First-principles data

| Formula | Space group | Functional | Total magnetic moment per atom [μB per atom] |
|---|---|---|---|
| Nb3N | C2221 | r2SCAN | 0.00 |
| PtTiS2 | P3m1 | r2SCAN | 0.00 |
| MoFe2Ga4 | I4/mmm | r2SCAN | 0.77 |
| MgMn2MoO6 | R3 | r2SCAN+U | 0.00 |
| Ti8Cu3Te | C2/m | optB86b-vdW | 0.00 |
| Ni3NbO6 | C2 | r2SCAN+U | 0.00 |
| Cu3VO6 | P21/c | r2SCAN | 0.00 |
| Y5V2O12 | P-1 | r2SCAN+U | 0.00 |